First-principles data

We ran r2SCAN meta-GGA on Cu on an Al site at the Σ9 (221)[1-10] symmetric tilt grain boundary of CsCl-structured NiAl (substituting for Al 2.2 Å from the boundary plane, one solute atom per 0.74 nm²) (remark: not checked against measurements) and found that its impurity segregation energy with respect to a substitutional lattice site in bulk NiAl (negative if bound) is 0.00 eV.